Simulation summary

crystal  space group  case  method  theoretical max. energy gap near E_F [eV]  theoretical energy gap between occupied and unoccupied states [eV]
trigonal ThSnI6  No. 163  -  hybrid DFT (HSE06)  2.468  2.468
ZrSnSe4  P21/m  Al substituting for Sn, 1 in 6  HSE06+D3(BJ)  0.952  0.000